First-principles data

formula	space group	theory	B$_{0}$ [GPa]
Ir4Al3Ga	Im-3m	PET-OMAD-S (machine-learned potential)	227
Ga4Sb3As	P-43m	DFT-PBEsol	55
GaInSe$_{2}$	P$\bar{3}$m1, trigonal	PBE+D3(BJ)	28
As$_{3}$In$_{5}$Sb$_{2}$	I$\bar{4}$m2, tetragonal	DFT-PBEsol	50